EAM (force field) run on WMoAl10 in P312, no. 149, (10-10) biaxial strain, ε_∥ = +2%, ε_⊥ = 0 finished: strain energy per atom = 5.875 meV per atom, avg. in-plane stress (+ = tension) = 2.567 GPa
PET-MAD-S 1.6 (machine-learned potential) run on CdZn4Se5 in I-4m2, no. 119, +2.25% shear, axes [110] and [001] finished: strain energy per atom = 1.288 meV per atom, shear stress σ_s = 0.765 GPa
DFT (r2SCAN) run on Ta6NbC7 in Immm, no. 71, (010) biaxial strain, ε_∥ = +2%, ε_⊥ = 0 (remark: doubtful) finished: strain energy per atom = 23.20 meV per atom
DFT (LDA) run on perovskite caesium calcium fluoride, (001) biaxial strain, ε = +2% finished: strain energy per atom = 5.981 meV per atom, avg. in-plane stress (+ = tension) = 2.631 GPa
SevenNet-0 (machine-learned potential) run on paraelectric LiNbO3 in R-3c, -3% biaxial strain in the (0001) plane finished: strain energy per atom = 15.29 meV per atom, avg. in-plane stress (+ = tension) = -7.697 GPa
SevenNet-l3i5+D3(BJ) (machine-learned potential) run on Sn3S5Se in P3m1, no. 156, +1.5% [0001] uniaxial strain finished: strain energy per atom = 0.396 meV per atom, uniaxial stress σ (positive in tension) = 0.338 GPa
PET-OMat-S (machine-learned potential) run on GeSn7 in P-43m, no. 215, +1.6% [110] uniaxial strain finished: strain energy per atom = 1.312 meV per atom, uniaxial stress σ (positive in tension) = 0.785 GPa
DFT (PBEsol) run on In6AlPAs6 in Cm, no. 8, (010) biaxial strain, ε = +1% finished: strain energy per atom = 1.827 meV per atom, avg. in-plane stress (+ = tension) = 1.110 GPa
DFT (PBE) run on InGa2As3 in I-4m2, no. 119, (001) biaxial strain, ε = +2.4% finished: strain energy per atom = 7.448 meV per atom, avg. in-plane stress (+ = tension) = 1.951 GPa
rigid-ion Morse (force field) run on silicon(IV) oxide in P6222, no. 180, +0.75% shear, axes [1-100] and [11-20] finished: strain energy per atom = 0.142 meV per atom, shear stress σ_s = 0.439 GPa
PET-MAD-S 1.6 (machine-learned potential) run on calcium magnesium silicide in Pnma, no. 62, (001) biaxial strain, ε = -2.25% finished: strain energy per atom = 8.386 meV per atom, avg. in-plane stress (+ = tension) = -2.703 GPa
SevenNet-l3i5 (machine-learned potential) run on RuCoNiSi6 in P3m1, +0.75% shear strain between [11-20] and [0001] finished: strain energy per atom = 0.082 meV per atom, shear stress σ_s = 0.255 GPa
CHGNet 0.3.0 (machine-learned potential) run on In2AlAsSb2 in Pm, no. 6, (010) biaxial strain, ε = +1% finished: strain energy per atom = 0.568 meV per atom, avg. in-plane stress (+ = tension) = 0.258 GPa
DFT (PBE) run on HfZrW3Ti3Si8 in Pmm2, no. 25, (001) biaxial strain, ε = +1.2% (remark: doubtful) finished: strain energy per atom = 4.012 meV per atom
DFT (PBEsol) run on Sc2Te3 in C2/c, +1% biaxial strain in the (001) plane finished: strain energy per atom = 1.030 meV per atom, avg. in-plane stress (+ = tension) = 0.818 GPa
MEAM (force field) run on MnCo4Ni3 in P-4m2, no. 115, (100) biaxial strain, ε = -1.6% finished: strain energy per atom = 4.556 meV per atom, avg. in-plane stress (+ = tension) = -4.197 GPa
PET-OMat-S (machine-learned potential) run on CrTiHfN3 in Imm2, +1% biaxial strain in the (001) plane finished: strain energy per atom = 2.893 meV per atom, avg. in-plane stress (+ = tension) = 4.252 GPa
DFT (PBE) run on MgZn in P63/mmc, no. 194, +1.2% [0001] uniaxial strain (remark: doubtful) finished: strain energy per atom = 0.155 meV per atom
PET-OMat-S (machine-learned potential) run on Si5Ge2Sn3 in Cm, no. 8, (001) biaxial strain, ε = +2% finished: strain energy per atom = 6.474 meV per atom, avg. in-plane stress (+ = tension) = 1.984 GPa
DFT (r2SCAN) run on IrCoGeSi in P21, no. 4, +1% [001] uniaxial strain finished: strain energy per atom = 0.300 meV per atom, uniaxial stress σ (positive in tension) = 0.729 GPa
PET-OMat-S+D3(BJ) (machine-learned potential) run on WMo2S4Se2 in Cm, no. 8, +1.5% [010] uniaxial strain finished: strain energy per atom = 2.303 meV per atom, uniaxial stress σ (positive in tension) = 2.647 GPa
PBE+D3(BJ) run on WMoS2Te2 in P-6m2, no. 187, (0001) biaxial strain, ε = +3% finished: strain energy per atom = 22.35 meV per atom, avg. in-plane stress (+ = tension) = 5.635 GPa
PET-OMat-S (machine-learned potential) run on Ca2Ag3Ga3 in Pm, no. 6, (010) biaxial strain, ε = -3% finished: strain energy per atom = 8.920 meV per atom, avg. in-plane stress (+ = tension) = -2.366 GPa
DFT (PBEsol) run on kesterite copper zinc tin selenide in I-4, no. 82, (001) biaxial strain, ε = +1% finished: strain energy per atom = 0.632 meV per atom, avg. in-plane stress (+ = tension) = 0.632 GPa